Simulation summary

W2N3, 2D form by HSE → work function 7.38 eV
(001) In2NiCa surface in No. 63, slab thickness = 15.0 Å by AM05 → work function 3.77 eV
(100) Ga3ZnCa surface in No. 107, slab thickness = 6.2 Å by GGA-PBEsol → work function 4.00 eV
(001) TiNiSi-type SnPdLa surface, slab thickness = 4.0 Å by optB88-vdW → work function 2.47 eV
Zr4N, (110) film, about 11 Å thick, with Ti for the outermost Zr by GGA-PBEsol → work function 3.25 eV
(001) NiIrO4 surface in No. 13, slab thickness = 7.5 Å by r²SCAN → work function 6.15 eV
V3Se4 in P63/m, (0001) surface, 6.6 Å film by GGA-PBEsol → work function 4.70 eV
ordered Sb2Se1.5Te1.5, neutral antimony monovacancy (VSb) (site 2 of 4) in a sheet, 20-atom supercell by r²SCAN (remark: doubtful) → work function 4.62 eV
(0001) hcp Sn surface, slab thickness = 10.7 Å by r²SCAN → work function 4.28 eV; vs experimental value: Sn (I41/amd): work function 4.4 eV (W0 in W = W0 + alpha T, extrapolated to 0 K, thermionic emission)
(11-20) SnC surface in No. 166, slab thickness = 3.5 Å by r²SCAN → work function 3.66 eV
GaAg6Au5, (001) thin film, approximately 12 Å in thickness, {110}-oriented in the parent tetragonal frame, lithium in place of the outermost silver by WC → work function 3.61 eV
(100) Ga2Pt7Ba3 surface in No. 12, slab thickness = 9.2 Å by SOGGA → work function 3.38 eV
(110) Ag8Pd surface in No. 139, slab thickness = 12.1 Å by r²SCAN+SOC → work function 4.26 eV
Ti3B4 in Immm, (010) surface, 6.5 Å film by r²SCAN → work function 4.36 eV
ZrB2, (10-11) film, about 13 Å thick, with Hf for the outermost Zr by GGA-PBEsol → work function 4.39 eV
(010) Ni3TlO6 surface in No. 12, slab thickness = 4.2 Å by HSE → work function 6.55 eV
(001) Cu8Co surface in No. 139, slab thickness = 7.1 Å by GGA-PBEsol (remark: doubtful) → work function 4.76 eV
(010) Sn3Co2Y3 surface in No. 12, slab thickness = 4.3 Å by GGA-PBEsol → work function 4.14 eV
(10-11) 4H-Ag surface, slab thickness = 9.0 Å by MS-PBEl → work function 4.25 eV; vs experimental value: Ag (Fm-3m): work function 4.7 eV (clean surface)
(001) rock-salt ScAs surface in No. 225, slab thickness = 8.1 Å by GGA-PBEsol → work function 4.20 eV
Ag2Pd3Pt, (001) thin film, slab thickness of about 8 Å, indexed in the ordered cell, Ag atoms nearest the surface replaced with Au by GGA-PBEsol → work function 5.27 eV
Co4CuGa5 in P4/mmm, (110) surface, 6.0 Å film by r²SCAN+rVV10 (remark: doubtful) → work function 4.80 eV
(100) Mg2BaSi2 surface in No. 139, slab thickness = 13.8 Å by r²SCAN+SOC → work function 3.14 eV
(100) Ag3Ti2 surface in No. 129, slab thickness = 8.3 Å by r²SCAN → work function 3.89 eV
(001) PdSrSi surface in No. 198, slab thickness = 6.5 Å by LDA → work function 3.59 eV
(100) Sn2Nb surface in No. 139, slab thickness = 7.3 Å by GGA-PBEsol → work function 4.28 eV
IrPdGe2 in Pmn21, (100) surface, 5.4 Å film by GGA-PBEsol → work function 4.72 eV
(100) CuNi3 surface in No. 44, slab thickness = 4.9 Å by r²SCAN → work function 4.35 eV
Ag4SnSe5, (001) film, about 8 Å thick, with Pb for the outermost Sn by GGA-PBEsol → work function 4.71 eV
(10-11) Sn2AuNi2Sb2 surface in No. 166, slab thickness = 7.3 Å by r²SCAN → work function 4.41 eV
Ca4Zn3In in I4/mmm, (100) surface, 10.4 Å film by r²SCAN+D3(BJ)-ATM → work function 3.16 eV
(001) Sn4AuSb surface in No. 15, slab thickness = 8.8 Å by HSE → work function 4.14 eV